Computed values

compound; space group; case; theory; result
NbWRu6Si4; I4/mmm; under 6 GPa; GGA-PBEsol; lowest optical-branch frequency at the BZ center (negative for an imaginary mode) 77.54 cm⁻¹
Ag3Ga; Pm-3m; +1.6% (111) biaxial strain, out-of-plane dimension fixed; PET-OMat-S (machine-learned potential); lowest optical-branch frequency at the BZ center (negative for an imaginary mode) 65.68 cm⁻¹
1T-hafnium(IV) selenide; P-3m1; -1.2% (0001) biaxial strain; rVV10; "lowest optical-branch frequency at the BZ center (negative for an imaginary mode) 84.45 cm⁻¹; orientation-averaged phonon thermal conductivity at 300 K 6.679 W m-1 K-1; lattice contribution to the thermal conductivity normal to the c axis at 300 K 9.120 W m-1 K-1; orientation-averaged phonon thermal conductivity at 300 K for isotopically pure material 6.738 W m-1 K-1"
Ti6HfSiC4; P-6m2; -; HSE06; lowest optical-branch frequency at the BZ center (negative for an imaginary mode) 49.83 cm⁻¹
PbSnTe2; R3m; -1.2% uniaxial deformation along [1-100]; r²SCAN; lowest optical-branch frequency at the BZ center (negative for an imaginary mode) 39.04 cm⁻¹
YCrF6; R-3; -4.5% biaxial strain in the (0001) plane; PBE0; lowest optical-branch frequency at the BZ center (negative for an imaginary mode) 77.32 cm⁻¹
Ba2N2Br; C2/c; -; GGA-PBEsol; lowest optical-branch frequency at the BZ center (negative for an imaginary mode) 62.02 cm⁻¹
NbWSiC3; P3m1; +1.6% (10-10) biaxial strain, out-of-plane dimension fixed; PET-OMat-S (machine-learned potential); lowest optical-branch frequency at the BZ center (negative for an imaginary mode) 59.79 cm⁻¹
Zn6Te5O; Pm; -; SevenNet-0 (machine-learned potential); lowest optical-branch frequency at the BZ center (negative for an imaginary mode) -149.3 cm⁻¹
ordered ZnS0.5Se0.5; P-4m2; +0.8% (001) biaxial strain; r²SCAN; "lowest optical-branch frequency at the BZ center (negative for an imaginary mode) 65.00 cm⁻¹; average ε∞ 5.921; long-wavelength index of refraction (isotropic average) 2.433; birefringence (ne − no) -0.019"
Pd2In3; P-3m1; +1.2% uniaxial deformation along [0001]; GGA-PBEsol; lowest optical-branch frequency at the BZ center (negative for an imaginary mode) 91.50 cm⁻¹
SnCl3Br; Pmn2_1; -; MACE-MPA-0+D3(BJ) (machine-learned potential); lowest optical-branch frequency at the BZ center (negative for an imaginary mode) 24.13 cm⁻¹